Simulation summary

crystal; system; theory; remark; C_Q(¹⁷O) [MHz]; quadrupolar asymmetry
InGaZnO4 in a low-density amorphous state at 4.75 g/cm³; "O atom (bonded to 2 In and 1 Ga; 1.91 Å from the defect) at interstitial H (charge -1; as a hydroxyl; nearest metals Zn at 2.4 Å, In at 2.6 Å, In at 2.6 Å, In at 2.9 Å and Zn at 3.2 Å)"; r2SCAN; "such values missed their lab check; a learned potential made the glass; it may ionize in a larger cell; metals trap two of the electrons, and in HSE06 such forms are almost never as stable as charge +1"; 4.45; 0.30